Simulation summary

Compound; Symmetry; Case; Functional; Result
In₃GaSe₄; -; two-dimensional crystal, +4% biaxial strain in its plane; revPBE+D3; computed smallest valence-to-conduction band gap at the same k-point 1.199 eV
Na₆CdBr₈; Fm3̄m, No. 225; -; r²SCAN+D3(BJ); atomic volume 26.9 Å^3/atom